We ran RPBE on r2SCAN geometries on Na migration by the vacancy mechanism in Re [P63/mmc] (on Re's site, paired with a vacancy of Re) (remark: not checked against measurements) and found that its migration barrier within the (001) plane is 1.54 eV, its upper-bound activation energy for migration in three dimensions is 1.71 eV, its peak energy of the highest impurity–vacancy exchange step, measured from the most strongly bound impurity–vacancy pair is 0.30 eV and its vacancy–solute binding energy, positive for attraction is 0.49 eV.

We ran DFT-PBEsol on diffusion of the pair of substitutional P and a vacancy on Cu sites along the Σ5 (310)[001] symmetric tilt grain boundary in θ-CuAl2 (remark: not checked against measurements; a lower path may exist) and found that its ΔE_m ([001]) is 1.34 eV.

We ran RPBE on r2SCAN geometries on Mo_i diffusion in iridium oxide [P42/mnm, no. 136] (remark: not checked against measurements) and found that its migration barrier E_m (∥ [001]) is 0.35 eV, its E_m (3D) is 1.04 eV and its dissolution energy of Mo at the rate-limiting saddle point (reference: bulk molybdenum) is 2.85 eV.

We ran DFT-r2SCAN on yttrium diffusing by the vacancy mechanism in tungsten [Im-3m, no. 229] (occupying the W lattice site, associated with a missing W atom) (remark: not checked against measurements) and found that its E_m (3D) is 2.12 eV, its peak energy of the highest impurity–vacancy exchange step, measured from the most strongly bound impurity–vacancy pair is 0.43 eV and its vacancy–solute binding energy, positive for attraction is 0.65 eV.

We ran DFT-r2SCAN on gold diffusing by the vacancy mechanism in zirconium disilicide [Cmcm, no. 63] (on Zr's site, paired with a Zr vacancy, axes c < a < b) (remark: not checked against measurements; activation energies built on it missed their lab check) and found that its migration barrier E_m (∥ [100]) is 3.50 eV and its peak energy of the highest impurity–vacancy exchange step, measured from the most strongly bound impurity–vacancy pair is 3.50 eV.

We ran DFT-r2SCAN on rhodium diffusing by the vacancy mechanism in ruthenium monosilicide [Pm-3m, no. 221] (occupying the Si lattice site, associated with a missing Si atom) (remark: not checked against measurements; an upper bound; activation energies built on it missed their lab check) and found that its E_m (3D) is 2.26 eV and its peak energy of the highest impurity–vacancy exchange step, measured from the most strongly bound impurity–vacancy pair is 2.03 eV.

When diffusion of the N self-interstitial in bulk rock-salt TiN is calculated with RPBE (remark: not checked against measurements), the barrier to migration is 0.67 eV.

We ran DFT-r2SCAN on potassium diffusing by the vacancy mechanism in zirconium nitride [Fm-3m, no. 225] (occupying the Zr lattice site, associated with a missing Zr atom) (remark: not checked against measurements; activation energies built on it missed their lab check) and found that its E_m (3D) is 4.12 eV and its peak energy of the highest impurity–vacancy exchange step, measured from the most strongly bound impurity–vacancy pair is 2.47 eV.

When diffusion of the interstitial B in bulk tetragonal MoSi2 is calculated with DFT-PBEsol (remark: the same calculation in r2SCAN missed its lab check), the barrier to migration is 1.95 eV.

We ran optB86b-vdW on r2SCAN geometries on Sn migration by the vacancy mechanism in W2C [P-31m] (on W's site, paired with a vacancy of W) (remark: not checked against measurements; activation energies built on it missed their lab check) and found that its migration barrier within the (001) plane is 3.75 eV, its upper-bound activation energy for migration in three dimensions is 3.99 eV and its peak energy of the highest impurity–vacancy exchange step, measured from the most strongly bound impurity–vacancy pair is 3.75 eV.

We ran RPBE on r2SCAN geometries on interstitial vanadium diffusion in ditungsten nitride [I41/amd, no. 141] (remark: not checked against measurements; the host's order may not be its lowest) and found that its migration barrier E_m (∥ [010]) is 0.25 eV, its E_m (3D) is 0.67 eV and its dissolution energy of V at the rate-limiting saddle point (reference: bulk vanadium) is 5.90 eV.

We ran RPBE on vacancy-assisted diffusion of substitutional magnesium on gold sites in gold [Fm-3m, no. 225] (path: the lowest for long-range travel) and found that its activation barrier for hopping is 0.46 eV.

When diffusion of the pair of substitutional B and a vacancy on Si sites along the Σ3 (111)[1-10] symmetric tilt grain boundary in fluorite NiSi2 is calculated with RPBE (remark: not checked against measurements), the ΔE_m ([1-10]) is 1.34 eV, the ΔE_m ([11-2]) is 1.34 eV, the lowest activation energy for migration along the boundary minus that in the bulk is 0.00 eV and the migration barrier in the easiest direction minus the bulk's, plus the segregation energy is 0.45 eV.

When vacancy-assisted diffusion of substitutional beryllium on boron sites in zinc blende boron nitride (path: the lowest for long-range travel, charge -4) is calculated with DFT-PBEsol (remark: the pair may not be bound; not checked against measurements), the activation barrier for hopping is 3.29 eV, the migration volume (positive if pressure raises the barrier) is 0.7 Å³, the rate of change of the diffusion barrier with equibiaxial tensile strain in the (001) plane, lowest value over orientations is -136 meV/%, the biaxial strain sensitivity of the activation energy for migration, (001) plane, tension positive, signed maximum over orientations is 133 meV/%, the lower limit over orientations of the slope of hopping barrier versus tensile strain, uniaxial loading along [110] is -87 meV/% and the max. dE_m/dε over orientations (uniaxial stress ∥ [110], tensile ε > 0) is 74 meV/%.

When K migration by the vacancy mechanism in Nb4N3 [I4/mmm] (on Nb's site, paired with a vacancy of Nb) is calculated with optB86b-vdW on r2SCAN geometries (remark: not checked against measurements; activation energies built on it missed their lab check), the migration barrier within the (001) plane is 3.62 eV, the upper-bound activation energy for migration in three dimensions is 4.69 eV and the peak energy of the highest impurity–vacancy exchange step, measured from the most strongly bound impurity–vacancy pair is 2.88 eV.

We ran DFT-r2SCAN on molybdenum diffusing by the vacancy mechanism in rhodium aluminide [Pm-3m, no. 221] (occupying the Rh lattice site, associated with a missing Rh atom) (remark: not checked against measurements; activation energies built on it missed their lab check) and found that its E_m (3D) is 3.51 eV and its peak energy of the highest impurity–vacancy exchange step, measured from the most strongly bound impurity–vacancy pair is 3.51 eV.